First-principles data

formula & symmetry & system & method & remark & result \\
\hline
triclinic barium pyrovanadate & P-1, #2 & substitutional Mo on the vanadium site (Mo_V) (5-fold site), 1 out of 8 & HSE06 & - & computed maximum gap around the Fermi energy 2.589 eV; computed ε(lowest unoccupied) − ε(highest occupied) 1.931 eV; net spin magnetic moment per cell 1 μ_B; max. atomic spin moment ms 0.487 μ_B \\
orthorhombic ZrAg4 & Immm, #71 & - & r2SCAN & - & ΔHf 0.0 eV per atom \\
CuFeSb & R-3m & Pd substituting for Cu (6-fold site), 1 in 8 & PBEsol+DMFT & - & long-time d-shell moment in the paramagnet (maximum over sites) 1.200 μ_B; largest instantaneous d-electron local moment 2.058 μ_B \\
orthorhombic Nb2Ni2GeSi(110) slab & Pmc2_1, #26 & thickness t = 9.8 Å & r2SCAN & - & density of electronic states g(E) within roughly 0.2 eV on either side of the Fermi level 0.707 states/eV per atom \\
Au6Sn2BiSb3 & Amm2 & - & PBEsol & - & bulk elastic modulus 90 GPa \\
Co4FePtNi12 & P-1 & - & EAM (force field) & - & polycrystalline transverse sound velocity 2.739 km/s; Debye temperature from elastic constants 409.8 K \\
Y3ScO6 & R-3 & In substituting for Sc (site 1 of 2), 1 in 4 & r2SCAN & - & substitutional energy 5.3 eV \\
monoclinic Ag2Au6InSb & C2, #5 & - & PBEsol & - & bulk elastic modulus 129 GPa \\
orthorhombic cesium metavanadate(010) slab & Pbcm, #57 & thickness t = 12.1 Å & HSE06 & - & electron affinity (EA) 2.5 eV \\
cubic TiNb2Mo(110) slab & Fm-3m, #225 & thickness t = 9.1 Å & optB88-vdW & - & density of electronic states g(E) within roughly 0.2 eV on either side of the Fermi level 1.436 states/eV per atom \\
rock-salt tin telluride & - & substitutional Mg on the Sn site (Mg_Sn), 1 out of 16 & PBEsol & - & substitutional energy -0.9 eV \\
tetragonal MgYPt2(110) slab & P4/mmm, #123 & thickness t = 7.3 Å & PET-MAD-S 1.6 (machine-learned potential) & - & γ_surf 1.1 J/m² \\
tetragonal Zr4NiZn3(110) slab & P4/mmm, #123 & thickness t = 6.9 Å & HSE06 & - & computed E_gap 0.0 eV \\
TiMoPd6 & Pmm2 & neutral Mo-on-Ti antisite, 32-atom cell, from the pure elements & r2SCAN & - & E_f 2.4 eV \\
orthorhombic RuAgCuO4 & Imma, #74 & - & r²SCAN+D3(BJ)-ATM & - & density of electronic states g(E) within roughly 0.4 eV on either side of the Fermi level 0.235 states/eV per atom; near-EF spin polarization -10.84 %; max. atomic spin moment ms 1.599 μ_B \\
rhombohedral VIn2AlO6 & R3, #146 & neutral missing O atom (Va_O) (site 2 of 2), pure-element reservoirs, 40-atom supercell & r²SCAN+rVV10 & doubtful: it includes the strain energy of another functional's geometry & E_f 4.8 eV \\